r2SCAN predicts that intermetallic V3Fe5 [Cmmm] has an unscreened free-carrier plasma energy ħω_p of 4.43 eV, a lowest bare plasma energy over all polarisations of 4.02 eV, a lowest plasmon energy of 7.10 eV, a solar absorptivity of the opaque material of 42 %, a visible transmittance T_vis at a film thickness of 10 nm of 20 % and a width of the photon-energy range with hyperbolic dispersion of 0.00 eV.